First-principles data

isolated neutral Ni–Ta diatomic system, lowest electronic state found, head-on collision, by centre-of-mass energy by scalar-relativistic ωB97M-V (remark: not checked against measurements) → distance of closest approach (at 300 eV) 0.848 Å, distance of closest approach (at 1000 eV) 0.643 Å, distance of closest approach (at 3000 eV) 0.4691 Å
isolated neutral Os–Pt diatomic system, lowest electronic state found, head-on collision, by centre-of-mass energy by scalar-relativistic ωB97M-V (remark: not checked against measurements; lacks spin-orbit coupling, which matters here) → distance of closest approach (at 1 eV) 1.875 Å, distance of closest approach (at 3 eV) 1.808 Å, distance of closest approach (at 10 eV) 1.655 Å, distance of closest approach (at 30 eV) 1.463 Å, distance of closest approach (at 100 eV) 1.229 Å, distance of closest approach (at 300 eV) 1.007 Å
an isolated pair of neutral Be and W atoms, lowest electronic state found, head-on collision, by centre-of-mass energy by scalar-relativistic PBE0 (remark: not checked against measurements; lacks spin-orbit coupling, which matters here) → distance of closest approach (at 1 eV) 1.752 Å, distance of closest approach (at 3 eV) 1.577 Å, distance of closest approach (at 10 eV) 1.301 Å, distance of closest approach (at 30 eV) 1.040 Å, distance of closest approach (at 100 eV) 0.792 Å
isolated neutral H–Fe diatomic system, lowest electronic state found, head-on collision, by centre-of-mass energy by scalar-relativistic LDA (remark: not checked against measurements) → distance of closest approach (at 1000 eV) 0.1524 Å, distance of closest approach (at 3000 eV) 0.0750 Å
isolated neutral Mg–Mo diatomic system, lowest electronic state found, head-on collision, by centre-of-mass energy by scalar-relativistic Hartree-Fock (remark: not checked against measurements) → distance of closest approach (at 1000 eV) 0.502 Å, distance of closest approach (at 3000 eV) 0.3302 Å
an isolated pair of neutral Na and Co atoms, lowest electronic state found, head-on collision, by centre-of-mass energy by scalar-relativistic r2SCAN (remark: not checked against measurements; r2SCAN's free Co atom has a configuration that isn't the lowest in CCSD(T)) → distance of closest approach (at 1 eV) 1.761 Å, distance of closest approach (at 3 eV) 1.587 Å, distance of closest approach (at 10 eV) 1.337 Å, distance of closest approach (at 30 eV) 1.099 Å, distance of closest approach (at 100 eV) 0.849 Å
an isolated pair of neutral C and F atoms, lowest electronic state found, head-on collision, by centre-of-mass energy by scalar-relativistic PBE0 (remark: not checked against measurements) → distance of closest approach (at 1 eV) 0.928 Å, distance of closest approach (at 3 eV) 0.898 Å, distance of closest approach (at 10 eV) 0.826 Å, distance of closest approach (at 30 eV) 0.714 Å, distance of closest approach (at 100 eV) 0.557 Å, distance of closest approach (at 300 eV) 0.4005 Å
isolated neutral Ar–V diatomic system, lowest electronic state found, head-on collision, by centre-of-mass energy by scalar-relativistic PBE0 (remark: not checked against measurements) → distance of closest approach (at 1 eV) 2.088 Å, distance of closest approach (at 3 eV) 1.835 Å, distance of closest approach (at 10 eV) 1.544 Å, distance of closest approach (at 30 eV) 1.255 Å, distance of closest approach (at 100 eV) 0.939 Å, distance of closest approach (at 300 eV) 0.710 Å
an isolated pair of neutral Si and Cd atoms, lowest electronic state found, head-on collision, by centre-of-mass energy by scalar-relativistic CCSD(T) (remark: not checked against measurements) → distance of closest approach (at 1 eV) 1.996 Å, distance of closest approach (at 3 eV) 1.827 Å, distance of closest approach (at 10 eV) 1.566 Å, distance of closest approach (at 30 eV) 1.294 Å, distance of closest approach (at 100 eV) 1.016 Å, distance of closest approach (at 300 eV) 0.787 Å
isolated neutral Cd–Re diatomic system, lowest electronic state found, head-on collision, by centre-of-mass energy by scalar-relativistic PBE0 (remark: not checked against measurements; lacks spin-orbit coupling, which matters here) → distance of closest approach (at 1 eV) 2.366 Å, distance of closest approach (at 3 eV) 2.115 Å, distance of closest approach (at 10 eV) 1.817 Å, distance of closest approach (at 30 eV) 1.534 Å, distance of closest approach (at 100 eV) 1.226 Å
isolated neutral N–Pb diatomic system, lowest electronic state found, head-on collision, by centre-of-mass energy by scalar-relativistic MP2 (remark: not checked against measurements) → distance of closest approach (at 1000 eV) 0.4874 Å, distance of closest approach (at 3000 eV) 0.325 Å
isolated neutral W–Bi diatomic system, lowest electronic state found, head-on collision, by centre-of-mass energy by scalar-relativistic PBE0 (remark: not checked against measurements; lacks spin-orbit coupling, which matters here) → distance of closest approach (at 1 eV) 2.079 Å, distance of closest approach (at 3 eV) 1.994 Å, distance of closest approach (at 10 eV) 1.823 Å, distance of closest approach (at 30 eV) 1.597 Å, distance of closest approach (at 100 eV) 1.304 Å